Si5Sn (Imm2) by PBEsol => formation energy from the elements 0.1 eV atom⁻¹
GeSb2SeTe3 (R3m) by r²SCAN+rVV10 (remark: doubtful: it includes the strain energy of another functional's geometry) => formation energy from the elements -0.1 eV atom⁻¹
Hg7S2Te5 (Cm) by WC (remark: doubtful: it includes the strain energy of another functional's geometry) => formation energy from the elements -0.1 eV atom⁻¹
Ba2O6SnTi (Fm-3m) by SevenNet-l3i5+D3(BJ) (machine-learned potential) => formation energy from the elements -2.8 eV atom⁻¹
Ge2HfSc2Sr (I4mm) by SevenNet-l3i5 (machine-learned potential) => formation energy from the elements -0.5 eV atom⁻¹
AlO8ScTaV (I-4) by r2SCAN => formation energy from the elements -3.0 eV atom⁻¹
MgZnHF3 (Cmcm) by PBEsol => formation energy from the elements -2.2 eV atom⁻¹
S3TaTeW (P3m1) by optB88-vdW => formation energy from the elements -0.9 eV atom⁻¹
C3N3Nb8 (C222) by LDA => formation energy from the elements -1.0 eV atom⁻¹
GaHg (P213) by PBEsol (remark: doubtful: it includes the strain energy of another functional's geometry) => formation energy from the elements 0.1 eV atom⁻¹
KLaO4Ti (P4/nmm) by r²SCAN+rVV10 => formation energy from the elements -3.3 eV atom⁻¹
B2InSb3 (Imm2) by PBE => formation energy from the elements 0.4 eV atom⁻¹
ZrTiSe4 (P2/m) by PBE+D3(BJ) => formation energy from the elements -1.2 eV atom⁻¹
Al2O6ScY (R32) by PBE => formation energy from the elements -3.2 eV atom⁻¹
Cd4Hg2SSe5 (P3m1) by PET-OMat-S (machine-learned potential) => formation energy from the elements -0.5 eV atom⁻¹
N3SiYZn (Cc) by revPBE => formation energy from the elements -1.1 eV atom⁻¹
HfZrS2Te2 (Pm), sheet, 1 layer by LDA (remark: doubtful: it includes the strain energy of another functional's geometry) => formation energy from the elements -1.3 eV atom⁻¹
ordered Ga0.2Al0.8Sb (Imm2) by PET-OMAD-S (machine-learned potential) => formation energy from the elements -0.1 eV atom⁻¹
PdSeS (Pca21) by WC (remark: doubtful: it includes the strain energy of another functional's geometry) => formation energy from the elements -0.2 eV atom⁻¹
Ga2HfZrP4F2 (Imm2) by PBEsol => formation energy from the elements -1.0 eV atom⁻¹
NaLiNb2O6 (R3) by PBE (remark: doubtful: it includes the strain energy of another functional's geometry) => formation energy from the elements -2.5 eV atom⁻¹
Na3Te3Tl (Pm-3m) by PBEsol => formation energy from the elements -0.5 eV atom⁻¹
Mg2S3Sn (Immm) by SevenNet-l3i5 (machine-learned potential) => formation energy from the elements -1.0 eV atom⁻¹
MgSnO3 (C2/m) by PBE => formation energy from the elements -2.0 eV atom⁻¹
GePd2Pt2Si3 (Pm) by LAK (remark: doubtful: it includes the strain energy of another functional's geometry) => formation energy from the elements -0.4 eV atom⁻¹
B3N2P (Cm) by PBE => formation energy from the elements -0.5 eV atom⁻¹
Ga2TeSe (R3m) by LDA (remark: doubtful: it includes the strain energy of another functional's geometry) => formation energy from the elements -0.4 eV atom⁻¹
S8Sn3Zr (R-3m) by PBE => formation energy from the elements -0.6 eV atom⁻¹
Bi4S6Sb4SeTe5 (Pm) by PET-OMat-S+D3(BJ) (machine-learned potential) => formation energy from the elements -0.2 eV atom⁻¹
FeNi2Pt2 (R-3m) by PBEsol => formation energy from the elements 0.0 eV atom⁻¹
zircon-type BO4Ta by PBEsol => formation energy from the elements -2.8 eV atom⁻¹
Ag3CaLi2 (P-3m1) by LDA => formation energy from the elements -0.2 eV atom⁻¹